Simulation summary

Crystal & System & Method & Total spin population on the Ge atoms [electrons] & Total spin population on the Mn atoms [electrons] \\
\hline
α-Ge & substitutional manganese, at the measured lattice, charge -1, spin 2, about Cs symmetry & DD-PBE0 on HSE06 geometries & -0.14 & 4.13 \\